With rev-vdW-DF2//r2SCAN+rVV10, we obtain for the etch step Cl2(g) → Cl (on a further I) + Cl (on the site's own Ge), with none of the surface's bonds parted, and I-I formed (the first reaction of Cl2 near the Ge-Ge dimer bond of (*Ge)2(*GeI)GeI) on Ge(100)-(2×1) passivated with one I per dimer atom (two per dimer) (1.28 nm² cell) (remark: not checked against measurements) an adsorption energy before reaction (negative if bound) of -0.28 eV and a reaction energy (from the separated reactants to the product) of 0.03 eV.
Calculations on Re_1 on Al(111) with RPBE (remark: the same calculation in r2SCAN+rVV10 missed its lab check on barriers; the adatom is metastable, as it's lower once it enters or rearranges the surface; functionals disagree on its spin) yield a hopping diffusion barrier in the easiest direction of 0.256 eV and a barrier for exchange with a surface atom of 0.090 eV.
With r2SCAN on r2SCAN+rVV10 geometries, we obtain for an N atom (bonded to 2 C and Si) of intact adsorbed SiH2(NEt2)2 on bare (010) surface of NiSi (space group Pnma, b < a and b < c) (coverage 0.44 per nm²) (remark: the thin slab distorts; the surface is metastable, as it has a lower form) a Bader charge of N (ground state) of -1.58 e, a Bader charge of N (with the core hole, counting its charge) of -1.34 e and an adsorbate's gain of Bader electrons with the core hole (which overstates the charge transfer) of 0.51.
Calculations on Mg on B's site next to O on N's site in h-BN [P63/mmc] (at the measured lattice, charge -1, spin 1/2, about Cs symmetry, nucleus: N with 3 B at 1.44 to 1.51 Å and 1 Mg at 2.29 Å, 1.51 Å from the atom with the most spin) with r2SCAN on HSE06 geometries (remark: the sign means little, as η is near 1) yield a quadrupole coupling eQVzz/h of ¹⁴N of -0.57 MHz.
With harmonic transition-state theory on optB88-vdW//rev-vdW-DF2, we obtain for the reaction of Ti(CH3)Cl3* with H* to form Ti(CH3)Cl2* and HCl* on Si-terminated C49-TiSi2(021) (cell with a < c < b) (remark: the same calculation in rev-vdW-DF2 missed its lab check on barriers; the surface itself rearranges; only an estimate, as no saddle converged) a log10 of the backward rate constant in s⁻¹ (300 °C, per site at unit coverages) of 8.4.
With rev-vdW-DF2, we obtain for the band of the skeletal bend at C bonded to O and Ru (mixed with the skeletal bend at Ru bonded to six C and O; the higher in wavenumber of 2 such; one mode per cell) at the reacting site after the step Ru(chd)(CO)3 → Ru(chd)(CO)2* + CO (chd = 1,3-cyclohexadiene) on OH-terminated α-Al2O3(0001) with 15.3 bridging OH nm⁻² (1.4 nm² cell) (remark: such values missed their lab check in r2SCAN+rVV10; the product may have lower forms; less sure, as it couples to atoms that were held) a harmonic wavenumber of 543 cm-1.
Calculations on Sb-doped MgZnO2 (Pmc2₁), 6.25% Sb_Mg, 1.3×10²¹ cm⁻³ (ordered alloy, periodic array of neutral dopants, at the undoped r2SCAN lattice, site symmetry m, no spin-orbit coupling) with HSE06 on r2SCAN geometries (remark: not checked against measurements; another form is close in energy, and other methods may prefer it; the valence band edge is ill-defined) yield a mean energy of the Sb p level in the conduction band (above the valence band edge) of 5.24 eV, a bottom of the Sb p level in the conduction band (above the valence band edge) of 5.10 eV, a top of the Sb p level in the conduction band (above the valence band edge) of 5.27 eV, a filling of the Sb p level in the conduction band of 0.0 % and a share on Sb of the Sb p level in the conduction band of 38 %.
With r2SCAN, we obtain for a regular Ge-Ge bond with added H near the interface of GeO2 on Ge(001) (1.1 Å into the Ge from interface 1) (remark: one site in one model; a metastable level in HSE06; the passivant doesn't stay bonded at the defect; the defect moves or rebonds away from this site; includes a wider rearrangement of the stack; the same calculation in HSE06 missed its lab check) a transition level above valence band of Ge (+1/0) of 0.23 eV.
With r2SCAN, we obtain for Pd on Ti's site in amorphous Ti35Al15N50 (mean over sites) (remark: not checked against measurements; a learned potential made the glass) a substitution energy (against bulk Pd and bulk Ti) of 2.90 eV.
With DD-r2SCAN, we obtain for the Zr_Si–H_i complex in low quartz (silica) (net spin 0 μB at charge +1 and 1 μB at charge 0) (remark: one charge is never the lowest (negative U); such values missed their lab check) an emission width at 0 K (electron capture at charge +1) of 0.60 eV and an emission width at 0 K (hole capture at charge 0) of 0.59 eV.
With r2SCAN on HSE06 geometries, we obtain for the Mg_C–O_C complex in carbon [No. 227] (charge +2, spin 1, about C3v symmetry, nucleus: O with 3 C at 1.58 Å and 1 Mg at 1.77 Å, part of the defect, 3.03 Å from the atom with the most spin) a quadrupole coupling eQVzz/h of ¹⁷O of 11.9 MHz and a net spin on the atom (in its Voronoi cell) of 0.003 electrons.
With harmonic transition-state theory on r2SCAN+rVV10//rev-vdW-DF2, we obtain for the reaction SiH2Cl2* → SiHCl2* + H* on Si-terminated TaSi2(10-12) precovered with 3.9 N(CH3)2 per nm² (1.53 nm² cell) (remark: the same calculation in rev-vdW-DF2 missed its lab check on clean surfaces' barriers; the layer rearranges into a higher form than its reference, and a lower one may exist; getting through the layer probably has a higher barrier) a log10 of the reaction probability per collision from the gas (300 °C, if the layer doesn't block it) of -3.1.
With r2SCAN+rVV10, we obtain for a Mo atom (bonded to 6 F, and to O of the surface) of intact adsorbed MoF6 on monoclinic HfO2(001) after fluorination, with 7.6 F atoms/nm² in bridge sites (coverage 0.95 per nm²) (remark: one of several forms of this termination; the surface is metastable, as it has a lower form; partly dissociated, with a bond stretched by over 18%; at best metastable, as a reacted form is lower) a shortest bond length Mo-F of 1.80 Å, a longest bond length Mo-F of 2.17 Å, a bond length Mo-O (to the surface) of 1.84 Å and a height above the adsorbate-free surface's top heavy atom of 1.5 Å.
With r2SCAN on r2SCAN+rVV10 geometries, we obtain for a surface Zn atom (bonded to O and 2 F, and to 2 F of the adsorbate; 2.6 Å below the adsorbate-free surface's top heavy atom) beside intact adsorbed MoF6 on fluorinated wurtzite ZnO(10-10) with 11.9 F per nm² (coverage 0.75 per nm²) (remark: the surface is metastable, as it has a lower form; partly dissociated, with a bond stretched by over 18%; at best metastable, as a reacted form is lower; a bond of the surface opens) a Bader charge of Zn (ground state) of 1.44 e and a Bader charge of Zn (with the core hole, counting its charge) of 2.06 e.
With r2SCAN ΔSCF, we obtain for an O atom (neighbours In at 2.06 Å (which has 5 O), In at 2.06 Å (5 O), In at 2.11 Å (6 O); 2.77 Å from the defect) at an O vacancy (charge 0; the missing O was bonded to 3 In and 1 Ga; nearest metals Ga at 1.5 Å, In at 2.0 Å, In at 2.4 Å, In at 2.5 Å and Ga at 3.5 Å) in In-Ga-O in the amorphous phase (In:Ga at. ratio 1:1) (remark: not checked against measurements; a learned potential made the glass) a core-level O 1s binding-energy shift (relative to its element's mean in the defect-free film) of -0.29 eV.
Calculations on a C atom (bonded to H and 2 C, and to Mo of the surface; C-C 1.46 to 1.47 Å, C-surface Mo 2.45 Å) of intact adsorbed (benzene)(1,3-cyclohexadiene)ruthenium on bare Mo(110) (coverage 0.89 per nm²) with r2SCAN ΔSCF on r2SCAN+rVV10 geometries (remark: not checked against measurements; partly dissociated, with a bond stretched by over 18%) yield a core-level C 1s binding-energy shift (relative to C bonded to H, 2 C and Ru in gaseous Ru(C6H6)(chd), a mean over 6 such atoms, after adding the adsorbate-free surface's work function) of -1.28 eV, an initial-state part of the C 1s shift (relative to C bonded to H, 2 C and Ru in gaseous Ru(C6H6)(chd), a mean over 6 such atoms, after adding the adsorbate-free surface's work function) of 1.24 eV and a final-state (screening) part of the C 1s shift (relative to C bonded to H, 2 C and Ru in gaseous Ru(C6H6)(chd), a mean over 6 such atoms, after adding the adsorbate-free surface's work function) of -2.52 eV.
Calculations on a Hf atom (bonded to 5 O at 1.93 to 2.77 Å and 1 Si at 2.79 Å; 1.6 Å from the defect's centre; 1.7 Å into the amorphous HfSiO4 from the interface) at an O vacancy (charge 0; 0.4 Å into the amorphous HfSiO4 from the interface) in a stack of HfSiO4 on Si(001) with HSE06 ΔSCF (remark: atoms' shifts narrowly missed their lab check; one small model of the interface; the frozen core made Hf's shifts 21% too large in test molecules) yield a core-level Hf 4f binding-energy shift (relative to the mean line inside the amorphous HfSiO4 without the defect) of -0.81 eV.
Calculations on an O atom (bonded to 2 In and 1 Zn; 3.05 Å from the defect) at an O vacancy (charge +2; the missing O was bonded to 2 In, 1 Ga and 1 Zn; nearest metals In at 2.1 Å, Zn at 2.3 Å, Ga at 2.5 Å, In at 2.7 Å and In at 3.4 Å) in In-Ga-Zn oxide (amorphous, 4:2:3 metal atomic ratio) with r2SCAN (remark: not checked against measurements; a learned potential made the glass; without the cell's charged background, about 0.2 eV higher per unit of positive charge; with the core hole its sign may differ) yield an initial-state O 1s binding-energy shift (relative to its element's mean in the defect-free film) of -0.23 eV and an initial-state O 1s binding-energy shift (relative to the same atom without the defect) of 0.09 eV.
Calculations on NbAl3 [I4/mmm] (D022 structure, in shear on (110) along [1-11], other stresses relaxed) with r2SCAN yield a distance between the Nb-Al neighbours that the load stretches most (at 17.5% shear strain) of 3.166 Å, a distance between the Nb-Al neighbours that the load stretches most (at 21% shear strain) of 3.243 Å, a distance between the Nb-Al neighbours that the load stretches most (at 23.3% shear strain) of 3.294 Å, a distance between the Nb-Al neighbours that the load stretches most (at 24.5% shear strain) of 3.323 Å, a distance between the Nb-Al neighbours that the load stretches most (at 26.2% shear strain) of 3.363 Å and a distance between the Nb-Al neighbours that the load stretches most (at 28% shear strain) of 3.406 Å.
Calculations on the bond-breaking step H2O* → OH* + hydrogen adatom on rhodium (211) with a preadsorbed CH2CHCH2 density of 2.8 nm⁻² (1.07 nm² cell) with optB88-vdW//rev-vdW-DF2 (remark: not checked against measurements) yield a reaction energy (each species adsorbed separately) of -0.22 eV.
With r2SCAN, we obtain for a Ga atom (bonded to 4 O; 2.98 Å from the defect) at an O vacancy holding one H (charge +1; as H on metal; the missing O was bonded to 1 In, 2 Ga and 1 Zn; nearest metals Ga at 2.0 Å, Zn at 2.1 Å, In at 2.3 Å, Ga at 2.4 Å and Ga at 3.4 Å) in In-Ga-Zn oxide (amorphous, 2:3:1 metal atomic ratio) (remark: not checked against measurements; a learned potential made the glass; includes a lasting rearrangement of the glass; without the cell's charged background, about 0.2 eV higher per unit of positive charge; with the core hole its sign may differ) an initial-state Ga 1s binding-energy shift (relative to its element's mean in the defect-free film) of 0.02 eV and an initial-state Ga 1s binding-energy shift (relative to the same atom without the defect) of -0.13 eV.
Calculations on N on Si's site next to Se on Si's site in diamond cubic Si [Fd-3m] (charge 0, spin 1/2, about C3v symmetry, nucleus: Si with 4 Si at 2.36 Å, 4.45 Å from the atom with the most spin, mean of 3 alike) with r2SCAN on HSE06 geometries (remark: the cell is far too small for this state; sensitive to the k-mesh; the isotropic part lacks core polarization) yield an isotropic ²⁹Si hyperfine coupling a of -14.3 MHz and an axial ²⁹Si hyperfine coupling b (A∥ = a + 2b) of 0.07 MHz.
Calculations on the gas-phase ligand exchange Ta(CH3)3I2 + Al(CH3)3 → Ta(CH3)4I + Al(CH3)2I with ωB97M-V//ωB97X-D3(BJ) yield a Eckart tunneling factor at the highest transition state (100 °C) of 1, a Eckart tunneling factor at the highest transition state (200 °C) of 1, a Eckart tunneling factor at the highest transition state (300 °C) of 1 and a Eckart tunneling factor at the highest transition state (400 °C) of 1.
With ωB97M-V//ωB97X-D3(BJ), we obtain for the gas-phase dissociative electron attachment e⁻ + CrCp(NH2) → Cr(NH2) + Cp⁻ (remark: not checked against measurements) a thermochemical threshold energy at 0 K of 1.73 eV.